DFT results

## CoPd2Ni [Cm]
MACE-MPA-0 (machine-learned potential) results
formation enthalpy: 0.04 eV/atom